Task: estimate the HSE06 result for Ir_In in bixbyite In2O3 (charge +1, spin 1/2, on the In site with 6 O at a mean 2.18 Å, about Ci symmetry, nucleus: In with 6 O at 2.11 to 2.22 Å, 3.83 Å from the atom with the most spin, mean of 4 alike) (remark: the isotropic part lacks core polarization).
Answer: ¹¹⁵In isotropic hyperfine constant 8.87 MHz and b(¹¹⁵In) (A∥ = a + 2b) 1.11 MHz

Task: estimate the HSE06 result for Zn_Ga-W_In in GaInO4Zn (P2/m, monoclinic) (Ga and Zn ordered in rows, charge 0, spin 1, on the In site with 6 O at a mean 2.19 Å, about Cs symmetry, nucleus: In with 6 O at 2.14 to 2.24 Å, 3.34 Å from the atom with the most spin, mean of 2 alike) (remark: sensitive to the k-mesh; the isotropic part lacks core polarization).
Answer: ¹¹⁵In isotropic hyperfine constant 232 MHz and b(¹¹⁵In) (A∥ = a + 2b) 2.53 MHz